RuInAs2 (Pmn2_1)
functional: r2SCAN+rVV10
mean atomic volume: 19 Å3/atom